{"formula": "amorphous multicomponent oxide with In, Ga and Zn cations in a mole ratio of 2:3:1", "case": "Ga atom (bonded to 4 O at 1.83 to 1.86 Å) (the higher in coupling of 2 such), defect-free, melt-quenched sample 5", "xc": "HSE06 on r2SCAN geometries", "remark": "such values missed their lab check; a learned potential made the glass", "nuclear quadrupole coupling constant C_Q of ⁷¹Ga [MHz]": -9.3}